Computed values

With ωB97M-V/C-PCM//B3LYP-D4, we obtain for the H3PO4-facilitated reaction of water with Si(OH)3-H that breaks the Si–H bond in aqueous solution (associative attack at 1 molar etchant, with 3 more water molecules included explicitly) (remark: this method missed its lab check) a ΔG‡ at 25 °C (maximum rise in G from the reactants or any prior minimum) of 109.4 kJ/mol and a log10(k_Eyring/s⁻¹) per bond at 25 °C with 1 mol/L etchant of -6.4. With r2SCAN-D4/SMD//B3LYP-D4, we obtain for the aqueous cleavage of the Mo-N bond of MoO2(OH)-NHMoO2OH (a cluster model of the oxidised surface of a nitride of Mo) by HF2⁻ (3 further explicit waters, etchant at 1 mol/L, a path on which the metal first binds the new group) (remark: this method missed its lab check; another path, with a much lower barrier, may be taken instead; the metal has fewer neighbors than in many solids, so may react far more easily than its film; the metal may hold too few waters; ωB97M-V's barriers on metals are below measured ones; forms with a further bridge, which can be much lower, were left out) a ΔG‡ at 25 °C (maximum rise in G from the reactants or any prior minimum) of 23.7 kJ/mol and a log10(k_Eyring/s⁻¹) per bond at 25 °C with 1 mol/L etchant of 8.6. With ωB97M-V/SMD//B3LYP-D4, we obtain for the cleavage of the Ta–O bond by aqueous F⁻ in the TaO(OH)2-OTaO(OH)2 cluster model of Ta2O5 (no additional explicit H2O molecules, 1 mol/L etchant, path in which the incoming group first binds to the metal) (remark: this method missed its lab check; the metal has fewer neighbors than in many solids, so may react far more easily than its film; the metal may hold too few waters; with so few waters the barrier may be far off; ωB97M-V's barriers on metals are below measured ones; forms with a further bridge, which can be much lower, were left out) a ΔG‡ at 25 °C (maximum rise in G from the reactants or any prior minimum) of 82.9 kJ/mol and a log10(k_Eyring/s⁻¹) per bond at 25 °C with 1 mol/L etchant of -1.7. With LC-ωPBE-D3(BJ)/SMD//B3LYP-D4, we obtain for the aqueous oxidation of the Si-H bond of Si(CH3)3-H (a cluster model of hydrogen-rich SiC or SiCO) by HO2⁻ (3 additional explicit water molecules, 1 M etchant, single-step oxidation, alternative to the lowest pathway found) (remark: this method missed its lab check) a ΔG‡ at 25 °C (maximum rise in G from the reactants or any prior minimum) of 137.5 kJ/mol.